First-principles data

PBE0-D3(BJ)//ωB97X-D3(BJ) gives gaseous Hf(OMe)4(NHMe2) (name: (dimethylamine)tetramethoxohafnium) (remark: not checked against measurements; DFT may falsely share the charge between the ion's pieces) an adiabatic ionization energy (AIE) with the cation as a loose complex of fragments of 7.57 eV. B2GP-PLYP-D3(BJ)//ωB97X-D3(BJ) gives gaseous AlMe2(NH2) (name: amidodimethylaluminium) (remark: not checked against measurements) an adiabatic ionisation potential (AIP) of 8.95 eV. PBE0-D3(BJ)//ωB97X-D3(BJ) gives gaseous SiH(SiH3)2 (name: hydridobis(silyl)silicon) an adiabatic ionisation potential (AIP) of 7.46 eV. ωB97M-V//ωB97X-D3(BJ) predicts that gaseous (CH3)2NCH2C(CH3)2 (remark: not checked against measurements) has an adiabatic ionization potential with rearrangement of the cation of 5.41 eV. ωB97M-V//ωB97X-D3(BJ) gives gaseous Fe(CO)2(CNMe) (name: dicarbonyl(methyl isocyanide)iron) (remark: not checked against measurements; a ground state's spin is unsure) an adiabatic ionisation potential (AIP) of 5.70 eV. B2GP-PLYP-D3(BJ)//ωB97X-D3(BJ) gives gaseous RuEt(CO) (name: carbonyl(ethyl)ruthenium) (remark: not checked against measurements; a ground state's spin is unsure) an adiabatic ionization potential with rearrangement of the cation of 6.98 eV, an electron affinity (adiabatic) of 1.29 eV and a VDE (anion) of 1.29 eV. B2GP-PLYP-D3(BJ)//ωB97X-D3(BJ) predicts that gaseous PtO3 (name: platinum trioxide) (remark: this method's mean absolute error is over its lab check's limit; the double hybrid and the other functionals disagree) has an adiabatic ionisation potential (AIP) of 11.86 eV. B2GP-PLYP-D3(BJ)//ωB97X-D3(BJ) gives gaseous SiFClBr (name: bromochlorofluorosilyl radical) an adiabatic ionisation potential (AIP) of 8.00 eV. B2GP-PLYP-D3(BJ)//ωB97X-D3(BJ) predicts that gaseous Si(SiMe3)Cl2 (name: dichloro(trimethylsilyl)silicon) has an adiabatic ionisation potential (AIP) of 6.71 eV. ωB97M-V//ωB97X-D3(BJ) predicts that gaseous Fe(C2H4)(CO)3 (name: tricarbonyl(ethylene)iron) (remark: not checked against measurements; far from the other functionals; a ground state's spin is unsure) has an adiabatic ionisation potential (AIP) of 6.47 eV. PBE0-D3(BJ)//ωB97X-D3(BJ) gives gaseous SeMe2 (name: dimethylselenium) (remark: not checked against measurements) an adiabatic ionisation potential (AIP) of 8.15 eV. CCSD(T)//ωB97X-D3(BJ) predicts that gaseous GeI4 (name: germanium tetraiodide) (remark: not checked against measurements) has an adiabatic ionization potential with rearrangement of the cation of 9.14 eV and an electron affinity (adiabatic) of 2.61 eV. r²SCAN-D4//ωB97X-D3(BJ) predicts that gaseous NFCl2 (name: dichlorofluoroamine) (remark: not checked against measurements) has an adiabatic ionisation potential (AIP) of 10.11 eV, an EA (vertical) of 0.69 eV and an AEA (anion consists of loosely bound fragments) of 2.55 eV. r²SCAN-D4//ωB97X-D3(BJ) gives gaseous CF2ClBr (name: bromochlorodifluoromethane) an adiabatic ionisation potential (AIP) of 10.73 eV. r²SCAN-D4//ωB97X-D3(BJ) gives gaseous CS (name: carbon monosulfide) an adiabatic ionisation potential (AIP) of 11.16 eV. PBE0-D3(BJ)//ωB97X-D3(BJ) gives gaseous Rh(NMe2) (name: (dimethylamido)rhodium) (remark: not checked against measurements; a ground state's spin is unsure) an adiabatic ionisation potential (AIP) of 6.67 eV. B2GP-PLYP-D3(BJ)//ωB97X-D3(BJ) gives gaseous CoO(OH) (name: hydroxooxocobalt) (remark: not checked against measurements; a ground state's spin is unsure) an adiabatic ionisation potential (AIP) of 10.96 eV. r²SCAN-D4//ωB97X-D3(BJ) predicts that gaseous ReO3 (name: rhenium trioxide) (remark: not checked against measurements) has an adiabatic ionisation potential (AIP) of 10.47 eV, an EA (vertical) of 3.01 eV, an electron affinity (adiabatic) of 3.24 eV and a VDE (anion) of 3.42 eV. CCSD(T)//ωB97X-D3(BJ) predicts that gaseous RhOI (name: iodooxorhodium) (remark: not checked against measurements; a ground state's spin is unsure) has an adiabatic ionisation potential (AIP) of 9.13 eV. r²SCAN-D4//ωB97X-D3(BJ) predicts that gaseous ZrCl4 (name: zirconium tetrachloride) (remark: not checked against measurements) has an adiabatic ionisation potential (AIP) of 11.08 eV, an EA (vertical) of 0.89 eV, an electron affinity (adiabatic) of 1.51 eV and a VDE (anion) of 2.10 eV. PBE0-D3(BJ)//ωB97X-D3(BJ) gives gaseous RhOCl2 (name: dichlorooxorhodium) (remark: not checked against measurements; a ground state's spin is unsure) an adiabatic ionisation potential (AIP) of 10.34 eV. PBE0-D3(BJ)//ωB97X-D3(BJ) gives gaseous WOCl4(SMe2) (name: tetrachloro(dimethyl sulfide)oxotungsten) (remark: not checked against measurements; DFT may falsely share the charge between the ion's pieces) an adiabatic ionization energy (AIE) with the cation as a loose complex of fragments of 8.62 eV. r²SCAN-D4//ωB97X-D3(BJ) gives gaseous PdF4 (name: palladium tetrafluoride) (remark: not checked against measurements; a ground state's spin is unsure) an adiabatic ionization energy (AIE) with the cation as a loose complex of fragments of 13.96 eV. ωB97M-V//ωB97X-D3(BJ) gives gaseous SiMe(NEtMe) (name: (ethylmethylamido)(methyl)silicon) (remark: not checked against measurements) an adiabatic ionisation potential (AIP) of 7.49 eV.